Q: What does r2SCAN+U give for NaFe₂F₆ in P4₂nm?
A: The stiffness matrix element C11 is 98.7 GPa, the stiffness matrix element C12 is 73.6 GPa, the stiffness matrix element C13 is 59.0 GPa, the stiffness matrix element C33 is 148 GPa, the stiffness matrix element C44 is 23.0 GPa and the stiffness matrix element C66 is 73.1 GPa.

Q: What does DFT-r2SCAN give for KPrPdO₃ in C2/m?
A: The stiffness matrix element C11 is 213 GPa, the stiffness matrix element C12 is 63.7 GPa, the stiffness matrix element C13 is 38.3 GPa, the stiffness matrix element C22 is 260 GPa, the stiffness matrix element C23 is 35.0 GPa and the stiffness matrix element C33 is 84.1 GPa.

Task: estimate the DFT-r2SCAN result for TiZn₇ in Fm3̄m.
Answer: stiffness matrix element C11 122 GPa, stiffness matrix element C12 84.2 GPa and stiffness matrix element C44 50.5 GPa

Task: estimate the r2SCAN+U result for Ti3O5 in P2/c.
Answer: stiffness matrix element C46 -1.1 GPa

Q: What does r2SCAN+rVV10 give for SrYScTe₄ in P2/m?
A: The stiffness matrix element C46 is 7.8 GPa.

Task: estimate the r2SCAN+rVV10 result for YInS₃ in P2₁/m.
Answer: stiffness matrix element C11 52.4 GPa, stiffness matrix element C12 19.0 GPa, stiffness matrix element C13 32.9 GPa, stiffness matrix element C22 80.1 GPa, stiffness matrix element C23 28.7 GPa and stiffness matrix element C33 70.4 GPa

Q: What does r2SCAN+rVV10 give for CuTe₂I in P2₁/c?
A: The stiffness matrix element C11 is 68.0 GPa, the stiffness matrix element C12 is 22.6 GPa, the stiffness matrix element C13 is 12.7 GPa, the stiffness matrix element C22 is 21.0 GPa, the stiffness matrix element C23 is 12.5 GPa and the stiffness matrix element C33 is 27.7 GPa.

Task: estimate the DFT-r2SCAN result for Sr₂AuIn₂ in C2/m.
Answer: stiffness matrix element C46 2.7 GPa